| crystal | symmetry | functional | result |
|---|---|---|---|
| SrCd2P2 | P-3m1 | r²SCAN | rms atomic displacement of strontium per Cartesian direction at 0 K 0.043 Å; rms atomic displacement of cadmium per Cartesian direction at 0 K 0.043 Å; rms atomic displacement of phosphorus per Cartesian direction at 0 K 0.051 Å |
| ZnBeSe2 | P3m1 | r²SCAN | rms atomic displacement of zinc per Cartesian direction at 0 K 0.046 Å; rms atomic displacement of beryllium per Cartesian direction at 0 K 0.071 Å; rms atomic displacement of selenium per Cartesian direction at 0 K 0.040 Å |
| spinel Y2ZnS4 | - | r²SCAN | rms atomic displacement of yttrium per Cartesian direction at 0 K 0.041 Å; rms atomic displacement of zinc per Cartesian direction at 0 K 0.048 Å; rms atomic displacement of sulfur per Cartesian direction at 0 K 0.052 Å |
| Li8PuO6 | R-3 | r²SCAN | rms atomic displacement of lithium per Cartesian direction at 0 K 0.083 Å; rms atomic displacement of plutonium per Cartesian direction at 0 K 0.027 Å; rms atomic displacement of oxygen per Cartesian direction at 0 K 0.059 Å |
| GeO | Pca21 | r2SCAN+rVV10 | rms atomic displacement of germanium per Cartesian direction at 0 K 0.043 Å; rms atomic displacement of oxygen per Cartesian direction at 0 K 0.060 Å |
| Pb2CrO5 | C2/m | r²SCAN | rms atomic displacement of lead per Cartesian direction at 0 K 0.038 Å; rms atomic displacement of chromium per Cartesian direction at 0 K 0.045 Å; rms atomic displacement of oxygen per Cartesian direction at 0 K 0.073 Å |
| BeSeO3·H2O | P212121 | r²SCAN | rms atomic displacement of beryllium per Cartesian direction at 0 K 0.063 Å; rms atomic displacement of hydrogen per Cartesian direction at 0 K 0.132 Å; rms atomic displacement of selenium per Cartesian direction at 0 K 0.040 Å; rms atomic displacement of oxygen per Cartesian direction at 0 K 0.064 Å |
| K2MgF4 | I4/mmm | r²SCAN | rms atomic displacement of potassium per Cartesian direction at 0 K 0.058 Å; rms atomic displacement of magnesium per Cartesian direction at 0 K 0.049 Å; rms atomic displacement of fluorine per Cartesian direction at 0 K 0.066 Å |